Computed values

With MEAM (force field), we obtain for VNi [Pmma] an E − E(CsCl-type) of 49.25 meV/atom.
Calculations on YRu [P63/mmc] with RPA@r²SCAN yield an E − E(CsCl-type) of 42.79 meV/atom.
Calculations on PdCu [R-3m] with WC (remark: doubtful: it includes the strain energy of another functional's geometry) yield an E − E(CsCl-type) of 33.22 meV/atom.
With mBEEF, we obtain for EuHg [Pm-3m] (initial structure: Pnma) (remark: doubtful: it includes the strain energy of another functional's geometry) an E − E(CsCl-type) of 1.36 meV/atom.